Calculations on cleavage of hydrogen from surface-bound SiHOH, with SiOH and H both staying adsorbed, on Mo$_3$Si(110) terminated by silicon with RPBE//rev-vdW-DF2 (remark: not checked against measurements) yield a reaction energy (each species adsorbed separately) of 0.33 eV.
With r²SCAN+rVV10//rev-vdW-DF2, we obtain for the surface reaction SiH$_2$Br$_2$_ads → SiHBr$_2$_ads + H_ads on single-crystal Mo(111) (remark: not checked against measurements) a reaction energy (each species adsorbed separately) of -2.52 eV.
With rev-vdW-DF2, we obtain for the reaction TaNI* → TaI* + N* on N-terminated ε-TaN(10-11) (remark: this method puts whole depositions too far uphill) a reaction energy (each species adsorbed separately) of 0.96 eV.
With rev-vdW-DF2//r²SCAN+rVV10, we obtain for the reaction MoCl5 → MoCl4* + Cl* at a full inhibitor layer of trimethoxy(propyl)silane (bound by Si(nPr)(OMe)3 → SiC6H15O3* + ½ H2; 1.9 per nm²), less one molecule per cell, on bare (0001) face of ruthenium (1.57 nm² supercell) (remark: not checked against measurements; other bonds change too) a reaction energy (from the separated reactants to the adsorbed products) of -5.95 eV.
With r²SCAN+rVV10, we obtain for the etch step HBr(g) → Br (on 2 Zn) + H (on 1 O) (HBr splitting its H-Br bond, starting over In and O) on clean amorphous InGaZnO$_4$ surface (1.16 nm² surface cell) (remark: not checked against measurements; one patch of a glass that a learned potential made) a reaction energy (from the separated reactants to the product) of -2.82 eV.
With optB88-vdW//r²SCAN+rVV10, we obtain for the reaction N-H* + Mo(NMe2)4 → N-Mo(NMe2)3* + HNMe2 (Mo(NMe2)4 = tetrakis(dimethylamido)molybdenum) at a full inhibitor layer of acetic acid (bound by AcOH + NH2* → C2H3O2* + NH3; 4.3 per nm²), less one molecule per cell, on NH$_2$/NH-terminated amorphous Si$_3$N$_4$ (4.3 NH$_2$/nm², 4.3 NH/nm²) (1.16 nm² supercell) (remark: not checked against measurements; its edge-sharing tetrahedra may be unusually reactive; its electronic state is in doubt; one patch of a glass that a learned potential made; the slab has a lower form) a reaction energy (from the separated reactants to the adsorbed products) of -0.35 eV.
With optB88-vdW//rev-vdW-DF2, we obtain for Ta(CH$_3$)$_2$* + H* → Ta(CH$_3$)* + CH$_4$* on Si-terminated TaSi$_2$(10$\bar{1}$2) (remark: this method puts whole depositions too far uphill) a reaction energy (each species adsorbed separately) of -0.37 eV.
With HSE06-D3(BJ)//r²SCAN+rVV10, we obtain for the reaction [C11H19O2]* + HfCp(NMe2)3 → NMe2* + [C11H19O2]Hf(C5H5)(NMe2)2* (HfCp(NMe2)3 = (cyclopentadienyl)tris(dimethylamido)hafnium) at a full inhibitor layer of 2,2,6,6-tetramethyl-3,5-heptanedione (enol) (bound by Hthd + OH* → C11H19O2* + H2O; 1.4 per nm²), less one molecule per cell, on amorphous SiO$_2$ with 4.1 OH/nm² (1.45 nm² supercell) (remark: not checked against measurements; one patch of a glass that a learned potential made; other bonds change too; the slab has a lower form) a reaction energy (from the separated reactants to the adsorbed products) of -2.07 eV.
With r²SCAN+rVV10, we obtain for the etch step *AuCl + *Cl → AuCl2(g) (the Au is an adatom, and takes Cl from the terrace) on Au(111) with 5.2 Cl per nm² on its terrace (1.16 nm² cell) (remark: not checked against measurements; the open-shell product is less sure) a reaction energy (to the separated products) of 2.12 eV and a desorption energy of the gaseous product of 2.94 eV.
With rev-vdW-DF2, we obtain for the surface dissociation step SiCl$_4$* + * → SiCl$_3$* + Cl* on Co/Si-terminated CoSi$_2$(110) (remark: not checked against measurements) a reaction energy (each species adsorbed separately) of -0.99 eV.
Calculations on bond scission in MoO(HCl)(NH$_2$)Cl$_2$* to give MoO(NH$_2$)Cl$_2$* and HCl* on a β-Mo$_2$N(001) slab terminated by Mo and N atoms with rev-vdW-DF2 (remark: this method puts whole depositions too far uphill) yield a reaction energy (each species adsorbed separately) of -0.06 eV.
With r²SCAN+rVV10, we obtain for the reaction Ru(tmm)(CO)3 → Ru(tmm)(CO)2* + CO* (Ru(tmm)(CO)3 = tricarbonyl(trimethylenemethane)ruthenium) at a full inhibitor layer of benzenethiol (bound by PhSH → C6H5S* + ½ H2; 2.8 per nm²) on bare TiN(100) (1.78 nm² cell) (remark: not checked against measurements; other bonds change too) a reaction energy (from the separated reactants to the adsorbed products) of 0.14 eV.
With optB88-vdW//r²SCAN+rVV10, we obtain for the reaction [C2H5O]* + HfCp(NMe2)3 → NMe2* + [C2H5O]Hf(C5H5)(NMe2)2 (HfCp(NMe2)3 = (cyclopentadienyl)tris(dimethylamido)hafnium) at a full inhibitor layer of ethanol (bound by EtOH + OH* → C2H5O* + H2O; 5.9 per nm²), less one molecule per cell, on amorphous HfO2 with 6.7 OH per nm² (1.19 nm² cell) (remark: not checked against measurements; in the adsorbed product the ligand only bridges to the surface; one patch of a glass that a learned potential made) a reaction energy (from the separated reactants to the adsorbed products) of 1.49 eV.
With RPBE//rev-vdW-DF2, we obtain for the reaction Rh(acac)2* + O* → Rh(acac)* + CH3C(O)2CHC(CH3)O* on Rh(111) (acac: acetylacetonate) (remark: this method puts whole depositions too far uphill) a reaction energy (each species adsorbed separately) of 0.95 eV.
With r²SCAN+rVV10, we obtain for the etch step *WOF + *F → WOF2(g) (the W is an adatom, and takes F from the terrace) on W(110) with 0.9×10¹⁴ cm⁻² F adsorbed on the terrace (1.13 nm² surface cell) (remark: not checked against measurements; a structure isn't fully relaxed; its electronic state is in doubt; the open-shell product is less sure) a reaction energy (to the separated products) of 5.42 eV, a desorption energy of the gaseous product of 4.53 eV and a desorption energy of the gaseous product (from its lowest adsorbed form found) of 5.05 eV.
With rev-vdW-DF2, we obtain for CH$_3$NH$_2$* decomposition to CH$_2$NH$_2$* + H* on the Si termination of C49-TiSi$_2$(021) in the a < c < b cell setting (remark: not checked against measurements) a reaction energy (each species adsorbed separately) of -0.45 eV.